According to DFT-r2SCAN, a Ga atom (bonded to 5 O; 3.28 Å from the defect) at an O vacancy holding two H (charge +2; as one H on metal and a hydroxyl; the missing O was bonded to 3 In and 1 Zn; nearest metals In at 2.1 Å, In at 2.3 Å, Zn at 2.3 Å, In at 2.6 Å and Ga at 3.3 Å) in amorphous mixed oxide of indium, gallium and zinc in the atomic proportions 4:1:1 (remark: such values missed their lab check; a learned potential made the glass; the sign means little, as η is near 1) has a gallium-71 quadrupolar coupling C_Q of -16.2 MHz and a η (EFG) of 0.94.
At the DFT-r2SCAN level, a Ga atom (bonded to 5 O; 3.90 Å from the defect) at an O vacancy (charge 0; the missing O was bonded to 3 In; nearest metals In at 1.7 Å, In at 2.0 Å, In at 2.2 Å, In at 3.2 Å and In at 3.3 Å) in amorphous indium gallium oxide with an atomic In:Ga ratio of 2:1 (remark: such values missed their lab check; a learned potential made the glass) shows a gallium-71 quadrupolar coupling C_Q of -8.0 MHz and a η (EFG) of 0.81.
According to LAK on r2SCAN geometries, a Ga atom (bonded to 5 O; 2.88 Å from the defect) at interstitial H (charge -1; as a hydroxyl; nearest metals Ga at 2.5 Å, Ga at 2.5 Å, Ga at 2.7 Å, Ga at 2.9 Å and Zn at 2.9 Å) in amorphous mixed oxide of indium, gallium and zinc in the atomic proportions 1:4:1 (remark: such values missed their lab check; a learned potential made the glass; metals trap two of the electrons, and in HSE06 such forms are almost never as stable as charge +1; includes a lasting rearrangement of the glass) has a gallium-71 quadrupolar coupling C_Q of 15.0 MHz.
At the HSE06 on r2SCAN geometries level, a Ga atom (bonded to 5 O; to 4 O without the defect; 2.35 Å from the defect) at interstitial H (charge +1; as a hydroxyl; nearest metals Ga at 2.3 Å, Ga at 2.4 Å, Ga at 2.7 Å, Ga at 2.9 Å and Ga at 3.1 Å) in amorphous Ga-Zn oxide (Ga:Zn = 5:1) (remark: such values missed their lab check; a learned potential made the glass) shows a gallium-71 quadrupolar coupling C_Q of -10.0 MHz.
According to r2SCAN with semicore states, a Ga atom (bonded to 4 O at 1.84 to 1.96 Å) in amorphous mixed oxide of indium, gallium and zinc in the atomic proportions 3:2:1 (quenched, defect-free, sample ID 6) (remark: such values missed their lab check; a learned potential made the glass) has a gallium-71 quadrupolar coupling C_Q of -22.8 MHz.
At the DFT-r2SCAN level, a Ga atom (bonded to 5 O; 3.82 Å from the defect) at interstitial H (charge -1; as H on metal; nearest metals Ga at 1.6 Å, Ga at 2.5 Å, Ga at 3.0 Å, Ga at 3.2 Å and Ga at 3.3 Å) in amorphous form of Ga₂O₃ (remark: such values missed their lab check; a learned potential made the glass; usually not the lowest form at this charge; includes a lasting rearrangement of the glass) shows a gallium-71 quadrupolar coupling C_Q of 11.5 MHz and a η (EFG) of 0.62.
According to r2SCAN with semicore states, a Ga atom (bonded to 4 O at 1.82 to 1.88 Å) (the 4th highest in coupling of 4 such) in amorphous gallium zinc oxide with an atomic Ga:Zn ratio of 2:1 (quenched, defect-free, sample ID 3) (remark: such values missed their lab check; a learned potential made the glass) has a gallium-71 quadrupolar coupling C_Q of -15.9 MHz.
At the LAK on r2SCAN geometries level, a Ga atom (bonded to 4 O at 1.82 to 1.87 Å) in amorphous mixed oxide of indium, gallium and zinc in the atomic proportions 10:1:1 (quenched, defect-free, sample ID 7) (remark: such values missed their lab check; a learned potential made the glass) shows a gallium-71 quadrupolar coupling C_Q of -11.0 MHz.
At the DFT-r2SCAN level, a Ga atom (bonded to 5 O; 3.25 Å from the defect) at an O vacancy (charge +2; the missing O was bonded to 3 In; nearest metals In at 2.7 Å, In at 2.7 Å, Ga at 2.8 Å, In at 2.9 Å and In at 3.2 Å) in amorphous indium gallium oxide with an atomic In:Ga ratio of 1:1 (remark: such values missed their lab check; a learned potential made the glass) shows a gallium-71 quadrupolar coupling C_Q of -17.5 MHz and a η (EFG) of 0.81.
According to LAK on r2SCAN geometries, a Ga atom (bonded to 4 O; 3.60 Å from the defect) at interstitial H (charge -1; as H on metal; nearest metals In at 1.7 Å, In at 3.0 Å, Ga at 3.1 Å, Ga at 3.3 Å and Ga at 3.6 Å) in amorphous mixed oxide of indium, gallium and zinc in the atomic proportions 2:3:1 (remark: such values missed their lab check; a learned potential made the glass; usually not the lowest form at this charge) has a gallium-71 quadrupolar coupling C_Q of -7.9 MHz.
According to HSE06 on r2SCAN geometries, a Ga atom (bonded to 4 O; 2.63 Å from the defect) at an O vacancy holding two H (charge +2; as one H on metal and a hydroxyl; the missing O was bonded to 4 Zn; nearest metals Zn at 1.8 Å, Zn at 1.9 Å, Zn at 2.1 Å, Zn at 2.4 Å and Zn at 3.4 Å) in amorphous gallium zinc oxide with an atomic Ga:Zn ratio of 1:2 (remark: such values missed their lab check; a learned potential made the glass) has a gallium-71 quadrupolar coupling C_Q of 13.6 MHz.
According to DFT-r2SCAN, a Ga atom (bonded to 5 O; 3.56 Å from the defect) at interstitial H (charge +1; as a hydroxyl; nearest metals Ga at 2.3 Å, Ga at 2.4 Å, Zn at 2.5 Å, Zn at 2.9 Å and Ga at 3.1 Å) in amorphous mixed oxide of indium, gallium and zinc in the atomic proportions 1:3:2 (remark: such values missed their lab check; a learned potential made the glass; includes a lasting rearrangement of the glass) has a gallium-71 quadrupolar coupling C_Q of 10.4 MHz and a η (EFG) of 0.39.